First-principles data

| Compound | Space group | Functional | Result | observed |
|---|---|---|---|---|
| α-GeTe | R3m, No. 160 | r2SCAN+D4 | mass density 5.94 g/cm^3 | density 6.14 g/cm³ |
| VF2 | P42/mnm | r²SCAN | mass density 3.98 g/cm^3; decomposition energy ΔE_d (compound minus competing phases) -114 meV atom⁻¹; crystal binding energy relative to isolated atoms 5.19 eV atom⁻¹ | density 3960 kg/m³ (tetragonal) |
| trigonal Tl2SrO2 | P-3m1, No. 164 | r²SCAN | mass density 8.23 g/cm^3; crystal binding energy relative to isolated atoms 3.95 eV atom⁻¹ | - |
| TlBa2PbO6 | C2/m | r2SCAN+rVV10 | mass density 8.31 g/cm^3; decomposition energy ΔE_d (compound minus competing phases) 84 meV atom⁻¹; DOS at E_F 0.29 per eV per atom | - |
| triclinic Be2(NH3)B2N2F4 | P1, No. 1 | r2SCAN+rVV10 | mass density 1.90 g/cm^3; decomposition energy ΔE_d (compound minus competing phases) 22 meV atom⁻¹; crystal binding energy relative to isolated atoms 5.23 eV atom⁻¹ | - |
| tetragonal Hf3Si | I-4, No. 82 | r²SCAN | mass density 11.79 g/cm^3; decomposition energy ΔE_d (compound minus competing phases) 54 meV atom⁻¹; crystal binding energy relative to isolated atoms 6.48 eV atom⁻¹; DOS at E_F 0.92 per eV per atom | - |
| Mg2RhSi2 | C2/m | r²SCAN | mass density 4.14 g/cm^3; decomposition energy ΔE_d (compound minus competing phases) 11 meV atom⁻¹; crystal binding energy relative to isolated atoms 4.14 eV atom⁻¹; DOS at E_F 0.26 per eV per atom | - |
| monoclinic Sr3WO6 | P21/c, No. 14 | r2SCAN+U | mass density 6.29 g/cm^3; decomposition energy ΔE_d (compound minus competing phases) -24 meV atom⁻¹ | - |
| tetragonal Hg2ZnAu2Te4 | I-42m, No. 121 | r2SCAN+rVV10 | mass density 8.01 g/cm^3; crystal binding energy relative to isolated atoms 2.41 eV atom⁻¹ | - |
| cubic Ta2VCo20B6 | Fm-3m, No. 225 | r²SCAN | mass density 9.61 g/cm^3; decomposition energy ΔE_d (compound minus competing phases) 35 meV atom⁻¹; crystal binding energy relative to isolated atoms 5.47 eV atom⁻¹; DOS at E_F 0.88 per eV per atom | - |
| orthorhombic ScVO3 | Pnma, No. 62 | r2SCAN+U | mass density 4.62 g/cm^3; decomposition energy ΔE_d (compound minus competing phases) 35 meV atom⁻¹ | - |
| monoclinic Sn3S4 | C2/m, No. 12 | r2SCAN+rVV10 | mass density 4.75 g/cm^3; decomposition energy ΔE_d (compound minus competing phases) 90 meV atom⁻¹; crystal binding energy relative to isolated atoms 3.68 eV atom⁻¹ | - |